Simulation summary

At the r2SCAN ΔSCF on r2SCAN+rVV10 geometries level, a Si atom (in SiH3; bonded to 3 H, and to S of the surface) of the adsorbed product of the step S-H* + SiH3(NiPr2) → S-SiH3* + HNiPr2 on sphalerite-type ZnS(110) with one H2S for each top-layer Zn, one third of them dissociated into SH and H (adsorbate coverage of 0.82 per nm²) (remark: its lab check passed, but had no case like this; the surface is metastable, as it has a lower form; the product may have lower forms) shows a core-level Si 2p3/2 binding energy (from the vacuum level of the adsorbate-free surface, calibrated to one measured line) of 105.47 eV.
At the r2SCAN+rVV10 level, a t-HfO2 (112) slab in vacuum (P42/nmc, 8 cation layers) (HCl adsorbed on both surfaces at 3 per 36 Å² each, indexed to lattice parameters 3.6, 3.6 and 5.2 Å) (remark: not checked against measurements; it may have no barrier to the lower form; sensitive to the arrangement of H; only metastable) shows a mean bond length in cation layer 7 (counted from the face with the higher vacuum level) of 2.157 Å and a mean bond length in cation layer 8 (counted from the face with the higher vacuum level) of 2.198 Å.
According to RPBE on r2SCAN geometries, Bi incorporated on the Ta sublattice (Bi(Ta)) in trigonal Ta2N [P-31m, no. 162] (chemical potentials bounded by the elemental phases or spontaneous vacancy formation, competing compounds not considered) (remark: not checked against measurements) has a solution energy (Ta-rich, Bi from bulk Bi) of 5.28 eV and a solution energy (N-rich, Bi from bulk Bi) of 4.10 eV.
At the DFT (PBEsol) level, Ca at the Σ3 (111)[1-10] symmetric tilt grain boundary in fcc Cu (one solute atom per 0.66 nm²) (remark: the same calculation in r2SCAN missed its lab check) shows a segregation energy from a substitutional site in bulk Cu (negative if bound) (most stable site) of 0.05 eV.
At the RPBE on r2SCAN geometries level, vacancy-assisted Mn migration in cubic RuSi [Pm-3m, no. 221] (Si-site substitutional–vacancy pair, vacancy also on the Si site) (remark: not checked against measurements; may not be converged with the cell's size) shows a solute-vacancy binding energy (positive if they attract) of -0.05 eV.
At the HSE06 hybrid DFT level, Zr on Si's site next to interstitial O in α-quartz SiO2 [P3221] (charge +1, spin 1/2, about C1 symmetry, nucleus: Si with 4 O at 1.60 to 1.63 Å, 4.16 Å from the atom with the most spin) (remark: the isotropic part lacks core polarization) shows an isotropic ²⁹Si hyperfine coupling a of -0.08 MHz and an axial ²⁹Si hyperfine coupling b (A∥ = a + 2b) of -0.22 MHz.
At the r2SCAN meta-GGA level, an O atom (bonded to 3 Ga; 2.79 Å from the defect) at an O vacancy holding two H (charge 0; as two H on metals; the missing O was bonded to 3 Ga; nearest metals Ga at 1.9 Å, Ga at 2.3 Å, Ga at 2.7 Å, Ga at 3.0 Å and Ga at 3.3 Å) in amorphous In-Ga-O with In:Ga = 1:2 (remark: such values missed their lab check; a learned potential made the glass; includes a lasting rearrangement of the glass) shows a quadrupole coupling C_Q of ¹⁷O of 5.78 MHz and a field-gradient asymmetry η of 0.41.
At the HSE06 on r2SCAN geometries level, an O atom (bonded to 3 In and 1 Zn; 2.61 Å from the defect) at an O vacancy with one H 4.1 Å away (charge +1; as H on metal; the missing O was bonded to 4 In; the metals nearest to the vacant site are In at 2.2 Å, In at 2.3 Å, In at 2.5 Å, In at 2.7 Å and Zn at 2.9 Å) in amorphous In-Zn oxide (In:Zn = 5:1) (remark: such values missed their lab check; a learned potential made the glass) shows a quadrupole coupling C_Q of ¹⁷O of -1.57 MHz.
At the rev-vdW-DF2//r2SCAN+rVV10 level, the etch step (*N)2Si(OH)2 + H2O(g) → (*N)Si(OH)3 + *NH (H2O breaking the Si-N back bond; once the site has reacted with 1 H2O; the site also has a dative bond to *NH2) on β-Si3N4(0001) slab capped with 6.0 OH/nm² and 6.0 NH/nm² (simulation box with 1.50 nm² in-plane area) (remark: r2SCAN+rVV10 missed its lab check on barriers; a higher saddle may lie on the way; includes the relief of any strain from the step before; other bonds change too; the surface is metastable, as it has a lower form) shows a reverse barrier of 2.02 eV.
According to r2SCAN meta-GGA, an In atom (bonded to 6 O; 3.84 Å from the defect) at an O vacancy (charge +2; the missing O was bonded to 1 In and 2 Ga; nearest metals In at 2.2 Å, Ga at 2.4 Å, Ga at 3.2 Å, In at 3.7 Å and Ga at 3.8 Å) in amorphous InGaZnO_x (In/Ga/Zn molar ratio 3/2/1) (remark: not checked against measurements; a learned potential made the glass; without the cell's charged background, about 0.2 eV higher per unit of positive charge; with the core hole its sign may differ) has an initial-state In 1s binding-energy shift (relative to its element's mean in the defect-free film) of 0.50 eV and an initial-state In 1s binding-energy shift (relative to the same atom without the defect) of 0.32 eV.
At the r2SCAN meta-GGA level, Zn-Si co-doped wurtzite AlN with 16.7% Zn and 16.7% Si on the cation sites ((0001)-oriented film at +1% epitaxial strain, biaxial, one Al32Zn8Si8N48 special quasirandom structure, uniform switching through the hexagonal layered (h-BN-type) phase) (remark: the same calculation in r2SCAN+rVV10 missed its lab check; real films switch at far lower fields) shows an intrinsic coercive field from the path's steepest slope (forward) of 38.5 MV/cm and an intrinsic coercive field from the path's steepest slope (backward) of 38.5 MV/cm.
At the PBEsol on HSE06 geometries level, the complex formed by N incorporated on the O sublattice and Al incorporated on the Hf sublattice (N(O)–Al(Hf)) in ordered Hf0.5Zr0.5O2 [Pc, no. 7] (polar orthorhombic phase, Hf and Zr in alternate (001) planes, charge +3, spin 1/2, on the O site with 2 Hf and 1 Zr at a mean 2.11 Å, about C1 symmetry, nucleus: Zr with 7 O at 2.05 to 2.32 Å, 3.11 Å from the atom with the most spin) shows a quadrupole coupling eQVzz/h of ⁹¹Zr of -23.9 MHz and a net spin on the atom (in its Voronoi cell) of 0.014 electrons.
At the PBEsol at r2SCAN's lattice level, the complex formed by a H interstitial defect and Si incorporated on the Ge sublattice (H(i)–Si(Ge)) in argutite (GeO2) (charge +1, Cs symmetry, local vibrational mode: the highest of 4, mainly a stretch of O-H) (remark: rough, as the stretch pulls hard on its neighbours) shows a harmonic wavenumber of 3011 cm-1.
At the r2SCAN+rVV10 level, the etch step F2(g) → F (on 1 Cu) + F (on 3 Cu), with the surface's Cu-Cu and Cu-Cu formed, and Cu-Cu and Cu-Cu parted (F2 breaking its F-F bond) on bare (111)-oriented Cu2O substrate (simulation box with 1.24 nm² in-plane area) (remark: a state is metallic, and so sensitive to the k-mesh; the surface is metastable, as it has a lower form) shows a zero-point correction to the reaction energy (from the separated reactants to the product) of 0.05 eV.
At the r2SCAN meta-GGA level, a Ga atom (bonded to 4 O; 2.60 Å from the defect) at an O vacancy holding two H (charge +2; as one H on metal and a hydroxyl; the missing O was bonded to 1 Ga and 3 Zn; nearest metals Zn at 1.9 Å, Zn at 2.0 Å, Zn at 2.3 Å, Ga at 3.1 Å and Zn at 3.4 Å) in amorphous InGaZnO_x (In/Ga/Zn molar ratio 2/1/3) (remark: not checked against measurements; a learned potential made the glass; without the cell's charged background, about 0.2 eV higher per unit of positive charge; with the core hole its sign may differ) shows an initial-state Ga 1s binding-energy shift (relative to its element's mean in the defect-free film) of 0.13 eV and an initial-state Ga 1s binding-energy shift (relative to the same atom without the defect) of 0.15 eV.
At the r2SCAN meta-GGA level, an O atom (neighbours Zn at 1.89 Å (which has 3 O), Zn at 1.89 Å (4 O), In at 2.11 Å (4 O); 4.36 Å from the defect) at an O vacancy holding one H (charge 0; as H on metal; the missing O was bonded to 3 In; nearest metals In at 2.2 Å, In at 2.3 Å, In at 2.4 Å, Zn at 3.2 Å and In at 3.7 Å) in low-density amorphous InGaZnO4 (4.75 g/cm³) (remark: a learned potential made the glass; it may ionize in a larger cell; this form is never the stable one in HSE06) shows a net s spin on the atom (in its PAW sphere) of 0.004 electrons and a net p spin on the atom (in its PAW sphere) of 0.036 electrons.